DFT results

1. Li2MnO2 in P-3m1, (0001) surface, 20.9 Å film: DFT (PBEsol) net magnetization 1.0 μ_B/atom